Calculated properties

HSE06 hybrid DFT predicts that Ca4HfTi3O12 in P21/c has a total magnetic moment per atom of 0.00 μB per atom.

r2SCAN meta-GGA gives AuInO₂ in C2/m, #12 a total magnetic moment per atom of 0.00 μB per atom.

r²SCANh gives Sr₈CuSn₇O₂₄ in P1̄, #2 a total magnetic moment per atom of 0.00 μB per atom.

r²SCAN+rVV10 predicts that Ni₂Pd₃Te₅Se₅ in Cm, #8 has a total magnetic moment per atom of 0.00 μB per atom.

r2SCAN meta-GGA gives CrB2 in Pmmn a total magnetic moment per atom of 0.00 μB per atom.

r²SCAN+U predicts that CsCu₃Co₄Ge₂O₁₂ in P321, #150 has a total magnetic moment per atom of 0.00 μB per atom.

r2SCAN meta-GGA predicts that TlScZr₂Se₆ in P3̄1m, #162 has a total magnetic moment per atom of 0.00 μB per atom.

r²SCANh gives Ta₃Ir₂PtAl₂Sb in I4̄m2, #119 a total magnetic moment per atom of 0.00 μB per atom.

r2SCAN meta-GGA gives La3CuS5 in Pnma a total magnetic moment per atom of 0.00 μB per atom.

r2SCAN meta-GGA predicts that BaOs₂As₂ in I4/mmm, #139 has a total magnetic moment per atom of 0.00 μB per atom.

r²SCAN+U gives SmNiO₃ in R3̄, #148 (remark: 4f moments left out) a total magnetic moment per atom of 0.20 μB per atom.

r²SCAN+D4 predicts that Sb2Po3 in R-3m has a total magnetic moment per atom of 0.00 μB per atom.